Computed values

AgPtBa6 (Amm2), at the lattice parameters of Ca6PtAg | DFT (r2SCAN) | average distance from each atom to its closest neighbor: 3.169 Å | average distance from the Ba site to its first coordination shell: 3.187 Å
HfLaSbO6 (P312) | r2SCAN+D3(BJ)-ATM | conduction-band effective mass: 0.55 m_e
LuCuO2 (P63/mmc), -0.5% biaxial strain in the (10-10) plane | r2SCAN+D3(BJ)-ATM | computed min. direct gap: 2.951 eV
ZnAgAu2 (P4/mmm), pressure: 9 GPa | BLYP (remark: doubtful: it relaxed to a cell whose proportions differ from the given one's by over 8%; without LO-TO splitting) | highest optical phonon frequency at Γ: 184 cm-1
barium triselenide (Cmcm) | PET-OMat-S+D3(BJ) (machine-learned potential) | formation energy per atom: -0.98 eV/atom
AsSeCl (P21/m) | HSE06+D3(BJ) | computed VBM–CBM gap: 1.41 eV
Zn4Mg2SSe2Te3 (Pm) | DFT (r2SCAN) | static dielectric constant ε0: 9.3
Ni2AuGa (P4/mmm) | PET-OMat-S (machine-learned potential) | lowest ω_opt(Γ) (< 0 if imaginary): 96.58 cm-1